r2SCAN gives Hf₃Ni₂Si₄ (C2/m) an Im ε_inter at ħω = 0.5 eV of 59, an Im ε_inter at ħω = 0.75 eV of 43, an Im ε_inter at ħω = 1 eV of 33, an Im ε_inter at ħω = 1.25 eV of 26, an Im ε_inter at ħω = 1.5 eV of 25 and an Im ε_inter at ħω = 2 eV of 21.
r2SCAN gives Zr4ZnP (P4/mcc) an Im ε_inter at ħω = 0.5 eV of 78, an Im ε_inter at ħω = 0.75 eV of 59, an Im ε_inter at ħω = 1 eV of 38, an Im ε_inter at ħω = 1.25 eV of 30, an Im ε_inter at ħω = 1.5 eV of 24 and an Im ε_inter at ħω = 2 eV of 21.
r2SCAN predicts that HoNi4B (P6/mmm) has an Im ε_inter at ħω = 3 eV of 11 and an Im ε_inter at ħω = 5 eV of 7.4.
r2SCAN gives Sc₃PdZn₂ (P3̄m1) an Im ε_inter at ħω = 0.5 eV of 65, an Im ε_inter at ħω = 0.75 eV of 27, an Im ε_inter at ħω = 1 eV of 14, an Im ε_inter at ħω = 1.25 eV of 10, an Im ε_inter at ħω = 1.5 eV of 13 and an Im ε_inter at ħω = 2 eV of 11.
r2SCAN+rVV10 predicts that BaSn₂Bi₂ (R3̄m) has an Im ε_inter at ħω = 3 eV of 22 and an Im ε_inter at ħω = 5 eV of 2.3.
r2SCAN gives NbVGeC (P3̄m1) an Im ε_inter at ħω = 0.5 eV of 52, an Im ε_inter at ħω = 0.75 eV of 49, an Im ε_inter at ħω = 1 eV of 47, an Im ε_inter at ħω = 1.25 eV of 39, an Im ε_inter at ħω = 1.5 eV of 26 and an Im ε_inter at ħω = 2 eV of 18.
r2SCAN predicts that Mg₂IrCu (P4/mmm) has an Im ε_inter at ħω = 0.5 eV of 39, an Im ε_inter at ħω = 0.75 eV of 24, an Im ε_inter at ħω = 1 eV of 19, an Im ε_inter at ħω = 1.25 eV of 20, an Im ε_inter at ħω = 1.5 eV of 19 and an Im ε_inter at ħω = 2 eV of 13.
r2SCAN gives Pt₁₂AlSn₃ (P4/mmm) an Im ε_inter at ħω = 0.5 eV of 17, an Im ε_inter at ħω = 0.75 eV of 13, an Im ε_inter at ħω = 1 eV of 21, an Im ε_inter at ħω = 1.25 eV of 32, an Im ε_inter at ħω = 1.5 eV of 34 and an Im ε_inter at ħω = 2 eV of 42.
r2SCAN gives Pt₄SnSb₃ (Pmm2) an Im ε_inter at ħω = 0.5 eV of 100, an Im ε_inter at ħω = 0.75 eV of 50, an Im ε_inter at ħω = 1 eV of 37, an Im ε_inter at ħω = 1.25 eV of 31, an Im ε_inter at ħω = 1.5 eV of 29 and an Im ε_inter at ħω = 2 eV of 19.
r2SCAN gives V₆CP₂ (C2/m) an Im ε_inter at ħω = 0.5 eV of 81, an Im ε_inter at ħω = 0.75 eV of 57, an Im ε_inter at ħω = 1 eV of 40, an Im ε_inter at ħω = 1.25 eV of 37, an Im ε_inter at ħω = 1.5 eV of 33 and an Im ε_inter at ħω = 2 eV of 24.
r2SCAN predicts that ordered Mg₇Ga₀.₅Al₀.₅ (P6̄m2) has an Im ε_inter at ħω = 3 eV of 3.3 and an Im ε_inter at ħω = 5 eV of 0.60.
r2SCAN predicts that ordered Ta₀.₅Nb₂.₅Ru₂ (C2/m) has an Im ε_inter at ħω = 0.5 eV of 82, an Im ε_inter at ħω = 0.75 eV of 50, an Im ε_inter at ħω = 1 eV of 43, an Im ε_inter at ħω = 1.25 eV of 43, an Im ε_inter at ħω = 1.5 eV of 44 and an Im ε_inter at ħω = 2 eV of 40.
r2SCAN predicts that LaY₂Al (Immm) has an Im ε_inter at ħω = 0.5 eV of 46, an Im ε_inter at ħω = 0.75 eV of 28, an Im ε_inter at ħω = 1 eV of 28, an Im ε_inter at ħω = 1.25 eV of 38, an Im ε_inter at ħω = 1.5 eV of 27 and an Im ε_inter at ħω = 2 eV of 22.
r2SCAN predicts that Sr₂Ga₂Sn₃ (Cmcm) has an Im ε_inter at ħω = 0.5 eV of 69, an Im ε_inter at ħω = 0.75 eV of 49, an Im ε_inter at ħω = 1 eV of 36, an Im ε_inter at ħω = 1.25 eV of 26, an Im ε_inter at ħω = 1.5 eV of 23 and an Im ε_inter at ħω = 2 eV of 19.
r2SCAN predicts that YNi₄P₂ (R3̄m) has an Im ε_inter at ħω = 3 eV of 9.2 and an Im ε_inter at ħω = 5 eV of 7.8.
r2SCAN predicts that Ta₂Ni₂Rh (P4/mbm) has an Im ε_inter at ħω = 3 eV of 25 and an Im ε_inter at ħω = 5 eV of 12.
r2SCAN gives Ce₂Si₇ (Cmmm) an Im ε_inter at ħω = 0.5 eV of 102, an Im ε_inter at ħω = 0.75 eV of 70, an Im ε_inter at ħω = 1 eV of 55, an Im ε_inter at ħω = 1.25 eV of 52, an Im ε_inter at ħω = 1.5 eV of 52 and an Im ε_inter at ħω = 2 eV of 37.
r2SCAN gives ordered Mg₀.₅Zn₁.₅Ag (C2/m) an Im ε_inter at ħω = 3 eV of 7.6 and an Im ε_inter at ħω = 5 eV of 2.4.
r2SCAN predicts that SmScSi (I4/mmm) has an Im ε_inter at ħω = 0.5 eV of 20, an Im ε_inter at ħω = 0.75 eV of 19, an Im ε_inter at ħω = 1 eV of 17, an Im ε_inter at ħω = 1.25 eV of 17, an Im ε_inter at ħω = 1.5 eV of 19 and an Im ε_inter at ħω = 2 eV of 19.
r2SCAN gives Ti₃TaRh (C2/m) an Im ε_inter at ħω = 0.5 eV of 88, an Im ε_inter at ħω = 0.75 eV of 54, an Im ε_inter at ħω = 1 eV of 47, an Im ε_inter at ħω = 1.25 eV of 41, an Im ε_inter at ħω = 1.5 eV of 35 and an Im ε_inter at ħω = 2 eV of 24.
r2SCAN predicts that Mg₂ZnIn (Pmmm) has an Im ε_inter at ħω = 3 eV of 6.2 and an Im ε_inter at ħω = 5 eV of 1.3.
r2SCAN gives BaCuAl₆ (P4/mmm) an Im ε_inter at ħω = 3 eV of 24 and an Im ε_inter at ħω = 5 eV of 3.9.
r2SCAN predicts that Ba₂Au₇As (P4̄m2) has an Im ε_inter at ħω = 3 eV of 8.6 and an Im ε_inter at ħω = 5 eV of 5.1.
r2SCAN gives CaNiGe (P4/nmm) an Im ε_inter at ħω = 3 eV of 7.4 and an Im ε_inter at ħω = 5 eV of 6.3.